DFT results

At the HSE06 level, monoclinic (P21/c) HfO2 with La on 3.12% of the cation sites and Nb on 3.12% of the cation sites (stress-free, one quasi-random Hf30LaNbO64 cell) (remark: not checked against measurements) shows a pseudocubic short-axis length of 5.144 Å, an intermediate pseudocubic lattice parameter of 5.187 Å and a longest pseudocubic axis of 5.318 Å. According to r²SCAN+rVV10, non-polar orthorhombic (Pbcn) HfO2 with Sc on 6.25% of the cation sites and F on 3.12% of the anion sites (stress-free, one quasi-random Hf30Sc2O62F2 cell) (remark: not checked against measurements) has a pseudocubic short-axis length of 4.900 Å, an intermediate pseudocubic lattice parameter of 5.208 Å and a longest pseudocubic axis of 5.713 Å. According to r²SCAN, monoclinic (P21/c) Hf0.5Zr0.5O2 with Mn on 6.25% of the cation sites and compensating vacancies on 3.12% of the O sites (stress-free, one quasi-random Hf15Zr15Mn2O62 cell) (remark: not checked against measurements) has a pseudocubic short-axis length of 5.141 Å, an intermediate pseudocubic lattice parameter of 5.197 Å and a longest pseudocubic axis of 5.311 Å. At the LDA level, antipolar orthorhombic (Pbca) ZrO2 with La on 12.5% of the cation sites and compensating vacancies on 3.12% of the O sites, with the dopants filling adjacent cation planes in turn, normal to the polar phase's b axis (stress-free, Zr28La4O62 cell) (remark: not checked against measurements) shows a pseudocubic short-axis length of 5.075 Å, an intermediate pseudocubic lattice parameter of 5.109 Å and a longest pseudocubic axis of 5.238 Å. At the LDA level, Y-Ta co-doped m-ZrO2 (P21/c), 6.25 cat% Y and 6.25 cat% Ta (clamped to the polar phase's (001) plane at +2% biaxial strain, in its own lowest orientation, one quasi-random Zr28Y2Ta2O64 cell) (remark: not checked against measurements) shows a pseudocubic short-axis length of 5.114 Å, an intermediate pseudocubic lattice parameter of 5.124 Å and a longest pseudocubic axis of 5.320 Å. At the r²SCAN+rVV10 level, P42/nmc tetragonal Hf0.5Zr0.5O2, Mg on 3.12% of cation sites, compensating O vacancies on 1.56% of O sites (clamped to the polar phase's (001) plane at -2% biaxial strain, in its own lowest orientation, one quasi-random Zr16Hf15MgO63 cell) (remark: not checked against measurements) shows a pseudocubic short-axis length of 4.937 Å, an intermediate pseudocubic lattice parameter of 5.137 Å and a longest pseudocubic axis of 5.193 Å. At the LDA level, tetragonal P42/nmc Hf0.5Zr0.5O2 (clamped to the polar phase's (011) plane at -2% biaxial strain, in its own lowest orientation, one quasi-random Hf16Zr16O64 cell) (remark: not checked against measurements) shows a pseudocubic short-axis length of 4.998 Å, an intermediate pseudocubic lattice parameter of 4.999 Å and a longest pseudocubic axis of 5.094 Å. According to r²SCAN+rVV10, polar orthorhombic (Pca21) HfO2 (clamped to the polar phase's (001) plane at +2% biaxial strain, in its own lowest orientation) (remark: not checked against measurements) has a pseudocubic short-axis length of 4.958 Å, an intermediate pseudocubic lattice parameter of 5.119 Å and a longest pseudocubic axis of 5.336 Å. According to r²SCAN+rVV10, Lu-Nb co-doped m-HfO2 (P21/c), 6.25 cat% Lu and 6.25 cat% Nb (stress-free, one quasi-random Hf28Lu2Nb2O64 cell) (remark: not checked against measurements) has a pseudocubic short-axis length of 5.092 Å, an intermediate pseudocubic lattice parameter of 5.189 Å and a longest pseudocubic axis of 5.261 Å. According to r²SCAN, antipolar orthorhombic (Pbca) ZrO2 with Sc on 6.25% of the cation sites and compensating vacancies on 1.56% of the O sites (clamped to the polar phase's (111) plane at +1% biaxial strain, in its own lowest orientation, one quasi-random Zr30Sc2O63 cell) (remark: not checked against measurements) has a pseudocubic short-axis length of 5.071 Å, an intermediate pseudocubic lattice parameter of 5.136 Å and a longest pseudocubic axis of 5.281 Å. According to r²SCAN, polar orthorhombic (Pca21) ZrO2 with Mg on 3.12% of the cation sites and compensating vacancies on 1.56% of the O sites (clamped to the polar phase's (001) plane at -2% biaxial strain, in its own lowest orientation, one quasi-random Zr31MgO63 cell) (remark: not checked against measurements) has a pseudocubic short-axis length of 4.969 Å, an intermediate pseudocubic lattice parameter of 5.171 Å and a longest pseudocubic axis of 5.299 Å. At the LDA level, the monoclinic P21/c phase of ZrO2 with 3.12 cat.% Si and an uncompensated O-vacancy site fraction of 1.56% (stress-free, one quasi-random Zr31SiO63 cell) (remark: not checked against measurements) shows a pseudocubic short-axis length of 5.077 Å, an intermediate pseudocubic lattice parameter of 5.155 Å and a longest pseudocubic axis of 5.248 Å. According to r²SCAN, dual cation-doped m-ZrO2 (P21/c) with Y on 12.5% and Ce on 6.25% of cation sites and charge-compensating vacancies on 3.12% of O sites (stress-free, one quasi-random Zr26Y4Ce2O62 cell) has a pseudocubic short-axis length of 5.234 Å, an intermediate pseudocubic lattice parameter of 5.241 Å and a longest pseudocubic axis of 5.398 Å. According to r²SCAN, W-doped m-Hf0.5Zr0.5O2 (space group P21/c), 12.5% W and 6.25% charge-compensating vacancies on the cation sites (stress-free, one quasi-random Zr14Hf12W4O64 cell) (remark: not checked against measurements) has a pseudocubic short-axis length of 5.125 Å, an intermediate pseudocubic lattice parameter of 5.167 Å and a longest pseudocubic axis of 5.333 Å. According to PBEsol, tetragonal P42/nmc HfO2 with Ti substituting 12.5% of the cations (clamped to the polar phase's (001) plane at -2% biaxial strain, in its own lowest orientation, one quasi-random Hf28Ti4O64 cell) (remark: not checked against measurements; the tetragonal cell is distorted, and is tetragonal only on average) has a pseudocubic short-axis length of 4.878 Å, an intermediate pseudocubic lattice parameter of 5.104 Å and a longest pseudocubic axis of 5.245 Å. At the LDA level, tetragonal (P42/nmc) Hf0.5Zr0.5O2 doped with P on 12.5% of the cation sites and charge-compensating vacancies on 3.12% of the cation sites (stress-free, one quasi-random Zr14Hf13P4O64 cell) (remark: not checked against measurements; the tetragonal cell is distorted, and is tetragonal only on average) shows a pseudocubic short-axis length of 4.986 Å, an intermediate pseudocubic lattice parameter of 4.993 Å and a longest pseudocubic axis of 5.196 Å.